Computed values

Task: estimate the RPBE ΔSCF on r2SCAN+rVV10 geometries result for an Al atom (in C2H5Al; bonded to 2 C, and to 3 Ta of the surface) of reacted AlMe2Cl (split into C2H5Al (on Ta), H (on Ta) and Cl (on Ta)) on pristine Ta(110) (coverage 0.81 per nm²) (remark: not checked against measurements; other products may be lower).
Answer: ΔBE(Al 2p3/2) vs. Al bonded to 2 C and Cl in AlMe2Cl(g) (adsorbate-free surface work function added) -3.17 eV

Q: What does r2SCAN ΔSCF on r2SCAN+rVV10 geometries give for an Al atom (in CH3Al; bonded to C, and to 3 O of the surface) of the adsorbed product of the step AlMe2* → AlMe* + Me* (earlier: AlMe3 monomer dissociates at its bond to Me) on pristine wurtzite ZnO(10-10) (coverage 0.75 per nm²) (remark: not checked against measurements; the product may have lower forms)?
A: The Al 2p3/2 BE shift from Al bound to 3 C in gas-phase TMA is -0.93 eV, the initial-state component of the Al 2p3/2 core-level shift (CLS) with respect to Al bonded to 3 C in the free AlMe3 molecule is 0.53 eV and the Al 2p3/2 final-state shift ΔE<sub>fs</sub>, referenced to Al bonded to 3 C in the free TMA molecule is -1.46 eV.

Q: What does r2SCAN ΔSCF on r2SCAN+rVV10 geometries give for an Al atom (in AlCl2; bonded to 2 Cl, and to 4 W of the surface) of the adsorbed product of the step AlCl3 → AlCl2* + Cl* on bare W(110) (coverage 0.88 per nm²) (remark: not checked against measurements; the product may have lower forms)?
A: The E<sub>B</sub>(Al 2p3/2) + Φ(adsorbate-free surface) − E<sub>B</sub>(Al 2p3/2 of Al bonded to 3 Cl in gas-phase AlCl<sub>3</sub>) is -4.74 eV, the initial-state Al 2p3/2 binding energy shift (vs. Al bound to 3 Cl in gaseous AlCl<sub>3</sub>, work function of the adsorbate-free surface added) is -1.33 eV and the final-state (FS) term of the Al 2p3/2 CLS (ref. Al bound to 3 Cl in AlCl<sub>3</sub> gas, adsorbate-free surface WF added) is -3.41 eV.

Q: What does PBEsol ΔSCF on r2SCAN+rVV10 geometries give for a surface Al atom (bonded to F and 3 O; 1.6 Å below the adsorbate-free surface's top heavy atom) beside intact adsorbed AlMe2(OiPr) on amorphous Al<sub>2</sub>O<sub>3</sub> with 7.2 F atoms/nm² (coverage 0.90 per nm²) (remark: its lab check passed, but had no case like this; one small patch, and a learned potential made the glass; the surface is metastable, as it has a lower form; a bond of the surface opens)?
A: The Al 2p3/2 relative binding energy (substrate line set to zero) is -0.11 eV.

Task: estimate the PBEsol ΔSCF on r2SCAN+rVV10 geometries result for an Al atom (bonded to C, and to 3 Cu of the surface) of intact adsorbed AlMe on pristine Cu(111) (coverage 1.14 per nm²) (remark: not checked against measurements).
Answer: core-level Al 2p3/2 binding-energy shift (relative to Al bonded to C in gaseous AlMe, after adding the adsorbate-free surface's work function) -3.15 eV

Q: What does HSE06 ΔSCF on r2SCAN+rVV10 geometries give for a surface Al atom (bonded to F and 3 N; 1.7 Å below the adsorbate-free surface's top heavy atom; one of 3 alike) beside intact adsorbed pyridine on AlN(0001) with 3/4 ML of F (1 ML = one per top-layer Al atom) (coverage 1.00 per nm²) (remark: its lab check passed, but had no case like this; the slab has an unscreened polarization field; the slab's own field lowers the top's lines by roughly 0.55 eV against the substrate's; a bond of the surface opens)?
A: The Al 2p3/2 relative binding energy (substrate line set to zero) is -0.29 eV.

Q: What does r2SCAN ΔSCF on r2SCAN+rVV10 geometries give for an Al atom (in AlCl2; bonded to 2 Cl, and to 3 O of the surface) of the adsorbed product of the step O-H* + AlCl3 → O-AlCl2* + HCl on hydroxylated monoclinic HfO2(001), with 7.6 bridging OH per nm² (coverage 0.95 per nm²) (remark: not checked against measurements; the product may have lower forms)?
A: The Al 2p3/2 chemical shift referenced to the aluminum atom bonded to 3 Cl in the free AlCl<sub>3</sub> molecule is -3.31 eV, the initial-state component of the Al 2p3/2 binding energy shift with respect to Al coordinated by 3 Cl atoms in gaseous AlCl<sub>3</sub> is -2.01 eV and the Al 2p3/2 final-state shift (screening part only) vs. Al bonded to 3 Cl in AlCl<sub>3</sub>(g) is -1.30 eV.

Task: estimate the HSE06 ΔSCF on r2SCAN+rVV10 geometries result for an Al atom (in AlBr; bonded to Br, and to 3 O of the surface) of the adsorbed product of the step O-H* + O-AlBr2* → (O)2AlBr* + HBr (earlier: AlBr3 monomer binds at O-H and loses Br as HBr) on a-SiO<sub>2</sub> with OH coverage of 4.1 nm⁻² (coverage 0.69 per nm²) (remark: not checked against measurements; one small patch, and a learned potential made the glass; the surface is metastable, as it has a lower form; the product may have lower forms).
Answer: Al 2p3/2 chemical shift referenced to the aluminum atom bonded to 3 Br in the free AlBr<sub>3</sub> molecule -1.39 eV

Task: estimate the RPBE ΔSCF on r2SCAN+rVV10 geometries result for an Al atom (bonded to N, and to 3 Ru of the surface) of intact adsorbed AlH3(NMe3) on pristine Ru(0001) (coverage 0.99 per nm²) (remark: not checked against measurements).
Answer: core-level Al 2p3/2 binding-energy shift (relative to Al bonded to 3 H and N in gaseous AlH3(NMe3), after adding the adsorbate-free surface's work function) -0.30 eV

Q: What does HSE06 ΔSCF on r2SCAN+rVV10 geometries give for an Al atom (in C4H10Al; bonded to 2 C, and to Cl of the surface) of reacted AlEt3 (split into C4H10AlCl (with Cl from the slab, with no bond to the surface) and C2H5 (on Si)) on Si<sub>0.5</sub>Ge<sub>0.5</sub>(100)-(2×1):Cl with one Cl per dimer atom (coverage 0.82 per nm²) (remark: not checked against measurements; one random arrangement of the alloy; other products may be lower)?
A: The ΔE<sub>B</sub>(Al 2p3/2) vs. gas-phase Al(C2H5)3 (Al bonded to 3 C) is -0.39 eV.

Q: What does PBEsol ΔSCF on r2SCAN+rVV10 geometries give for an Al atom (bonded to C and 2 Cl, and to O of the surface) of intact adsorbed AlMeCl2 on p(2×2)-O/Ir(111) (0.25 ML, fcc hollow) (coverage 0.98 per nm²) (remark: not checked against measurements; at best metastable, as a reacted form is lower)?
A: The core-level Al 2p3/2 binding-energy shift (relative to Al bonded to C and 2 Cl in gaseous AlMeCl2, after adding the adsorbate-free surface's work function) is -2.37 eV.

Task: estimate the HSE06 ΔSCF on r2SCAN+rVV10 geometries result for an Al atom (bonded to 3 C, and to N of the surface) of intact adsorbed AlEt3 on clean (0001) surface of β-Si<sub>3</sub>N<sub>4</sub> (coverage 0.67 per nm²) (remark: not checked against measurements; the surface is metastable, as it has a lower form; at best metastable, as a reacted form is lower).
Answer: ΔE<sub>B</sub>(Al 2p3/2) vs. gas-phase Al(C2H5)3 (Al bonded to 3 C) 0.46 eV